{"formula": "MgLu2SiO6", "sg": "R-3", "xc": "LMBJ", "average electron effective mass [m0]": 0.49}
{"formula": "Zn₂MgBeS₄", "sg": "No. 111", "xc": "r2SCAN", "average electron effective mass [m0]": 0.26}
{"formula": "RuLuRbH₆", "sg": "No. 216", "xc": "r2SCAN", "average electron effective mass [m0]": 0.81}
{"formula": "TlKCs₂F₄", "sg": "No. 8", "xc": "r2SCAN", "average electron effective mass [m0]": 0.79}
{"formula": "ordered Mg₀.₂Zn₀.₈Te", "sg": "No. 119", "xc": "r2SCAN+D4", "average electron effective mass [m0]": 0.13}
{"formula": "Be₂ZnMgSe₄", "sg": "No. 82", "xc": "PBEsol", "average electron effective mass [m0]": 0.25}
{"formula": "Pb₂VCl₆", "sg": "No. 12", "xc": "LDA+U", "remark": "doubtful", "average electron effective mass [m0]": 0.91}
{"formula": "PbNaSeCl", "sg": "No. 160", "xc": "MS2", "average electron effective mass [m0]": 0.35}
{"formula": "Zn₂HgMgTe₂Se₂", "sg": "No. 5", "xc": "r2SCAN+D4", "average electron effective mass [m0]": 0.12}
{"formula": "VCu₃Se₃Te", "sg": "No. 160", "xc": "optB88-vdW", "average electron effective mass [m0]": 1.58}
{"formula": "ordered AlP₀.₅As₀.₅", "sg": "No. 160", "xc": "SCAN", "average electron effective mass [m0]": 0.32}
{"formula": "Y₂Se₃", "sg": "No. 12", "xc": "mBJ", "remark": "doubtful", "average electron effective mass [m0]": 0.47}
{"formula": "Zn₂BeMnO₄", "sg": "No. 121", "xc": "r2SCAN+rVV10", "average electron effective mass [m0]": 0.27}
{"formula": "Bi₂NbTaO₁₀", "sg": "No. 38", "xc": "HSE06", "average electron effective mass [m0]": 0.87}
{"formula": "SnCa₂Te₂Se", "sg": "No. 12", "xc": "PBEsol", "remark": "doubtful: it relaxed to a cell whose proportions differ from the given one's by over 8%", "average electron effective mass [m0]": 0.24}
{"formula": "BeBa₃N₂O", "sg": "No. 123", "xc": "PBEsol", "average electron effective mass [m0]": 0.50}
{"formula": "BeZn2S2Se", "sg": "I-4m2", "xc": "mBJ", "average electron effective mass [m0]": 0.27}
{"formula": "Zn₄Hg₃S₇", "sg": "No. 119", "xc": "LDA", "average electron effective mass [m0]": 0.08}
{"formula": "Zn₂Cd₄SeS₃Te₂", "sg": "No. 5", "xc": "r2SCAN", "average electron effective mass [m0]": 0.12}
{"formula": "PtAgKF₆", "sg": "No. 149", "xc": "LDA", "remark": "doubtful: it relaxed to a cell whose proportions differ from the given one's by over 8%", "average electron effective mass [m0]": 4.04}
{"formula": "IrLaPoO₆", "sg": "No. 149", "xc": "MGGAC", "average electron effective mass [m0]": 1.38}
{"formula": "Al₂Ag₂STeSe₂", "sg": "No. 5", "xc": "r2SCAN", "average electron effective mass [m0]": 0.17}
{"formula": "Al₂S₂Se", "sg": "No. 44", "xc": "LDA", "average electron effective mass [m0]": 0.37}
{"formula": "Ba3Sr3S2Se4", "sg": "C2", "xc": "HISS", "remark": "doubtful", "average electron effective mass [m0]": 0.40}
{"formula": "half-Heusler BiRhZr", "xc": "PBEsol", "average electron effective mass [m0]": 1.61}
{"formula": "SrHfNb2O8", "sg": "P-3m1", "xc": "r2SCAN", "average electron effective mass [m0]": 1.00}
{"formula": "NbNaRb₂O₄", "sg": "No. 121", "xc": "r2SCAN", "average electron effective mass [m0]": 0.62}
{"formula": "NbScS₄", "sg": "No. 13", "xc": "optB88-vdW", "average electron effective mass [m0]": 1.00}
{"formula": "Cs₃TeO₄F", "sg": "No. 215", "xc": "rMS-RPBEl", "average electron effective mass [m0]": 0.96}
{"formula": "Al₂MgSe₄", "sg": "No. 121", "xc": "TM", "average electron effective mass [m0]": 0.21}
{"formula": "MgCu₂SiS₄", "sg": "No. 7", "xc": "r2SCAN", "average electron effective mass [m0]": 0.27}
{"formula": "SnAlAgS₄", "sg": "No. 82", "xc": "r2SCAN", "average electron effective mass [m0]": 0.29}